First-principles data

When a surface O atom (bonded to H and 3 Hf; donating an H bond to Cl; 1.1 Å below the adsorbate-free surface's top heavy atom) beside reacted SiMe2Cl2 (split into C2H6ClSi (on Hf and O) and Cl (on Hf)) on hydroxylated monoclinic HfO2(-111), with 2.3 terminal OH and 2.3 bridging OH per nm² (coverage 0.76 per nm²) is calculated with r2SCAN on r2SCAN+rVV10 geometries (remark: other products may be lower), the atoms-in-molecules (AIM) charge on O in the ground state is -1.38 e and the Q_Bader of O (final state, incl. core-hole charge) is -0.89 e.